1. BiSnIn in F-43m: DFT-PBEsol ΔE_f 0.13 eV/atom
2. Al3NiCoRu in P4mm, +2% equibiaxial strain in (001): DFT-PBEsol average DOS within approximately ±0.2 eV of the Fermi level 0.418 states/eV per atom, orientationally averaged unscreened plasma frequency 3.981 eV, in-plane Drude plasma frequency 4.256 eV, c-axis Drude plasma frequency 3.364 eV, orientation-averaged ρλ product 16.11 10⁻¹⁶ Ω m², resistivity–mean free path product in the basal plane 13.39 10⁻¹⁶ Ω m²
3. PbIn2F4 in I4/mmm: rVV10 cell parameter a 4.160 angstrom, cell parameter along the c axis 16.00 angstrom, density 6.152 g/cm^3, average nearest-neighbor distance ⟨d_NN⟩ 2.503 angstrom
4. ZrSc2CaO6 in R3, at 2.5 GPa: r2SCAN+D3(BJ) theoretical minimum direct band gap 5.031 eV
5. LuAl2LaO6 in P3m1: DFT-r2SCAN m_e* 0.40 m_e
6. LaAuO2 in R-3m, +0.5% biaxial strain in the (0001) plane: DFT-HSE06 cell parameter a 3.890 angstrom, cell parameter along the c axis 17.82 angstrom, density 7.848 g/cm^3, average nearest-neighbor distance ⟨d_NN⟩ 2.111 angstrom, minimum first-shell distance around Au 2.000 angstrom, longest Au–neighbour distance in the first coordination sphere 2.000 angstrom
7. enargite-type Cu3PS4, ε_biax = +1.6% in the (001) plane, all other strains zero: r2SCAN+D4 (remark: doubtful) average high-frequency dielectric constant 8.623, orientationally averaged refractive index in the long-wavelength limit 2.936
8. Al3NiRu2 in P-3m1, at 7.5 GPa: DFT-HSE06 (remark: without LO-TO splitting) highest Γ-point phonon frequency 385 cm^-1
9. SnCd3Se2Te2 in R3m, on the lattice of SnGe3Se2Te2: N12 average DOS within approximately ±0.2 eV of the Fermi level 0.200 states/eV per atom
10. ordered CsYMg0.5Zn0.5Se3 in Amm2: optB88-vdW m_e* 0.60 m_e
11. YRuO3 in Pnma: MACE-MPA-0 (machine-learned potential) compression modulus 191 GPa
12. Sn2Sr3O7 in Cmmm: AK13 average high-frequency dielectric constant 3.559, orientationally averaged refractive index in the long-wavelength limit 1.887
13. Na2AuCoO4 in Cm, +1.5% biaxial strain in the (100) plane: r2SCAN+rVV10 largest on-site spin moment 1.623 μ_B, strain energy 2.107 meV atom⁻¹, average of the two in-plane principal stresses (tension taken as positive) 1.621 GPa
14. ordered Hg0.5Zn0.5Te in I-42d, at 4.5 GPa: Stillinger-Weber (force field) (remark: without LO-TO splitting) highest Γ-point phonon frequency 284 cm^-1
15. bismuthinite (Bi2S3) in Pnma, uniaxial [001] strain of -1.6%: rVV10 lowest zone-center optical phonon frequency (negative if imaginary) 15.70 cm^-1
16. Sc2Sr2Si2PN5 in P1: DFT-r2SCAN volume per atom 15.3 Å3/atom
17. NiRhCa in Imma: vdW-DF-cx ΔE_f -0.35 eV/atom
18. ordered Al0.5In0.5S in R-3m: MACE-MPA-0 (machine-learned potential) lowest zone-center optical phonon frequency (negative if imaginary) -52.77 cm^-1
19. SnAg5 in C2, -1% equibiaxial strain in (100): PET-MAD-S 1.6 (machine-learned potential) volume per atom 18.1 Å3/atom
20. Al7NP6 in I-4m2, on the lattice of Ga7NP6: DFT-r2SCAN theoretical minimum direct band gap 1.805 eV
21. wurtzite Si0.5Ge0.5, +2.4% [11-20]/[0001] shear strain: PET-OMat-S (machine-learned potential) lowest zone-center optical phonon frequency (negative if imaginary) 72.94 cm^-1
22. half-Heusler CdLiSb: DFT (LDA) volume per atom 23.1 Å3/atom
23. Ag2CsCl3 in Immm: GAM transverse acoustic velocity v_T in polycrystalline form 1.340 km/s, Debye temperature from elastic constants 143.0 K
24. α-SnWO4: DFT-PBEsol (remark: doubtful: two programs disagree under PBEsol) theoretical E_g 1.13 eV [measured: band gap 1.7 eV (α (orthorhombic), indirect, approximate)]
25. Al2InN3 in Imm2: r2SCAN+D3(BJ) ΔE_f -1.12 eV/atom
26. InCu2BS4 in I-4: DFT-r2SCAN transverse acoustic velocity v_T in polycrystalline form 2.928 km/s, Debye temperature from elastic constants 376.0 K
27. PtAgKF6 in P312: PET-MAD-S 1.6+D3(BJ) (machine-learned potential) Voigt–Reuss–Hill shear modulus 5.44 GPa, modulus of elasticity (Hill average) 15.14 GPa, elastic constant C11 49.17 GPa, elastic constant C12 43.78 GPa, elastic constant C13 20.42 GPa, elastic constant C33 16.01 GPa
28. InLi2BS4 in I-4: DFT-r2SCAN static ε_r 8.0
29. Hg2CuBS4 in I-4: PET-OMat-S (machine-learned potential) elastic constant C44 37.61 GPa, Poisson's ratio (Hill) 0.331, polycrystalline longitudinal sound velocity 4.058 km/s, transverse acoustic velocity v_T in polycrystalline form 2.041 km/s, Debye temperature from elastic constants 252.4 K
30. Co2CaSiSb in I4mm, -2.4% equibiaxial strain in (001): DFT-PBEsol (remark: without LO-TO splitting) highest Γ-point phonon frequency 415 cm^-1
31. InPd5 in P-6m2, fixed Ag5In cell: DFT-PBEsol ρ(300 K) 42.8 micro-ohm cm
32. AlZnScO4 in R3m, under uniaxial strain of +2.4% in the [0001] direction, other dimensions fixed: MACE-MPA-0 (machine-learned potential) strain energy 5.314 meV atom⁻¹, uniaxial stress (+ tensile, − compressive) 6.251 GPa